MnFePd2Ni4 intermetallic (P4/mmm), Cu on the Pd site (next to 4 Fe and 8 Ni), biaxial ε∥ = +0.5% on (001), 25% Cu by r2SCAN meta-GGA => electronic DOS in a window of about ±0.4 eV centered on the Fermi energy 0.531 states/eV per atom, total magnetic moment per cell 20.24 μ_B, largest on-site spin moment 3.833 μ_B
LaTaSi3 (lanthanum tantalum silicide), slab model of the (11-20) surface, around 9 Å in thickness, indices relative to the ordered structure's axes, outermost Si exchanged for Sn by DFT (PBEsol) => electronic DOS in a window of about ±0.2 eV centered on the Fermi energy 0.569 states/eV per atom
Sr2NbO4 (strontium niobium oxide) (I4/mmm) by HSE06 hybrid DFT => electronic DOS in a window of about ±0.2 eV centered on the Fermi energy 0.329 states/eV per atom
RuPtGa2 intermetallic (P4/mmm), neutral Ru vacancy, cell size N_atoms = 32 by r2SCAN meta-GGA => largest displacement magnitude among host-lattice atoms 0.067 Å